Simulation summary

Calculations on a Si-for-Sn substitution (SiSn) in rutile tin dioxide in P4₂/mnm (charge +1, spin 1/2, about C2v symmetry, nucleus: Sn with 6 O at 2.03 to 2.24 Å, 2.24 Å from the atom with the most spin, mean of 2 alike) with HSE06 (remark: the isotropic part lacks core polarization) yield a Fermi contact term of the ¹¹⁹Sn hyperfine interaction of 100 MHz and an A_dip(¹¹⁹Sn) (A∥ = A_iso + 2A_dip) of 6.11 MHz.